Relaxed structures from a DFT study of the aqueous oxidation of the Si-Si bond of SiF3-SiH3 (a cluster model of silicon) by H2SO5; 3 further explicit waters, its parts already together, multistep oxidation

They can include metastable forms and fragments. Learned potentials proposed many of the starting structures.

The reactants' complex (3 F, 11 H, 8 O, 1 S and 2 Si atoms, singlet), relaxed in B3LYP-D4 in a continuum of water:
25
pbc="F F F"
F -0.888 1.532 -3.752
Si -0.412 0.633 -2.501
F -1.116 1.352 -1.255
F 1.153 0.966 -2.393
Si -0.965 -1.607 -2.845
O 1.068 -1.418 2.518
O 1.846 -2.019 1.471
S 1.833 -1.043 0.119
O 2.376 0.233 0.556
O 0.435 -0.963 -0.287
O 2.679 -1.823 -0.748
O 0.832 2.442 1.109
O -1.819 -0.592 1.236
O -1.366 1.717 2.082
H -1.845 -2.054 -1.744
H -1.692 -1.681 -4.136
H 0.28 -2.4 -2.921
H 1.751 -0.964 3.05
H -1.581 0.741 1.736
H 1.398 1.658 0.912
H 1.345 2.985 1.729
H -1.02 -0.804 0.7
H -2.559 -0.593 0.608
H -0.43 2.016 1.703
H -1.303 1.686 3.053

The products' complex (3 F, 11 H, 8 O, 1 S and 2 Si atoms, singlet), relaxed in B3LYP-D4 in a continuum of water:
25
pbc="F F F"
F -2.382 2.231 0.971
Si -1.034 1.981 0.172
F -1.335 0.953 -0.995
F -0.759 3.362 -0.574
Si 1.168 1.245 2.371
O 0.197 1.628 1.083
O -1.628 -2.699 0.224
S -1.085 -1.786 1.424
O -1.86 -0.555 1.407
O 0.343 -1.547 1.133
O -1.287 -2.616 2.593
O 1.782 1.473 -1.63
O -1.051 -1.685 -2.238
O 1.258 -0.995 -1.219
H 1.609 2.528 2.967
H 0.406 0.468 3.367
H 2.337 0.501 1.865
H -1.468 -2.285 -0.67
H 2.279 1.585 -2.457
H 2.348 1.862 -0.943
H 1.483 0.001 -1.358
H -1.604 -0.936 -2.516
H -1.118 -2.346 -2.947
H 0.446 -1.219 -1.773
H 0.953 -1.148 -0.26

An intermediate (3 F, 11 H, 8 O, 1 S and 2 Si atoms, singlet), relaxed in B3LYP-D4 in a continuum of water:
25
pbc="F F F"
F -4.053 -1.671 1.233
Si -2.708 -0.949 0.509
F -3.642 0.034 -0.395
F -2.349 -2.299 -0.343
Si -1.854 -0.429 2.649
O -1.178 -0.124 -0.119
O -1.083 0.002 -1.579
S -0.779 1.572 -1.985
O 0.465 1.921 -1.278
O -1.893 2.37 -1.537
O -0.623 1.415 -3.414
O 0.9 -1.497 0.284
O 3.105 -0.14 0.55
O 2.78 1.051 -1.714
H -1.869 -1.657 3.486
H -2.779 0.561 3.265
H -0.483 0.138 2.671
H 0.064 -0.883 0.132
H 1.814 1.421 -1.601
H 1.017 -2.054 -0.508
H 1.748 -0.95 0.41
H 3.105 0.469 1.31
H 3.884 -0.712 0.664
H 3.385 1.801 -1.864
H 3.024 0.609 -0.828
